We ran HSE06 hybrid DFT on the Co_i defect in 4H-CSi and found that its d_NN(Co–C) at q = +1 is 2.11 Å and its d_NN(Co–C) at q = -1 is 1.99 Å.